- h-BN [P63/mmc], B on N's site next to B on N's site, at the measured lattice, charge +1, spin 1/2, about Cs symmetry, nucleus: B with 2 N at 1.41 to 1.42 Å and 1 B at 1.62 Å, 1.62 Å from the atom with the most spin, mean of 2 alike: DD-PBE0 on HSE06 geometries isotropic hyperfine parameter a for ¹¹B -11.8 MHz, A_dip(¹¹B) (A∥ = A_iso + 2A_dip) -0.96 MHz, boron-11 quadrupole coupling constant (QCC) 4.29 MHz, integrated spin magnetization in the atom's Voronoi volume -0.003 electrons
- zinc-blende SiC, boron atom occupying a silicon lattice site paired with a boron atom occupying a silicon lattice site, 3C polytype, charge -1, spin 1/2, about Cs symmetry, nucleus: B with 4 C at 1.67 to 1.79 Å, part of the defect, 1.67 Å from the atom with the most spin: PBEsol on HSE06 geometries isotropic hyperfine parameter a for ¹¹B -13.4 MHz, A_dip(¹¹B) (A∥ = A_iso + 2A_dip) 1.23 MHz, boron-11 quadrupole coupling constant (QCC) -0.59 MHz, integrated spin magnetization in the atom's Voronoi volume 0.003 electrons
- sinoite (Si₂N₂O), boron atom occupying a silicon lattice site paired with a boron atom occupying a silicon lattice site, charge -1, spin 1/2, about C1 symmetry, nucleus: B with 1 O at 1.47 Å and 3 N at 1.55 to 1.69 Å, part of the defect, 1.69 Å from the atom with the most spin: r2SCAN on HSE06 geometries (remark: in a test radical the isotropic part was over 25% off the all-electron value) isotropic hyperfine parameter a for ¹¹B -18.5 MHz, A_dip(¹¹B) (A∥ = A_iso + 2A_dip) 1.77 MHz